DFT results

HSE06 ΔSCF on r2SCAN+rVV10 geometries run on bare monoclinic HfO2(001), surface Hf atom (bonded to 5 O, and to O of the adsorbate; 1.1 Å below the adsorbate-free surface's top heavy atom; one of 2 alike) beside intact adsorbed RuO4, coverage 0.95 per nm² (remark: its lab check passed, but had no case like this; the surface is metastable, as it has a lower form; its calibration, in a metal, may not carry over; a bond of the surface opens; less sure for a transition metal in a compound) finished: core-level Hf 4f7/2 binding energy (from the vacuum level of the adsorbate-free surface, calibrated to one measured line) = 22.10 eV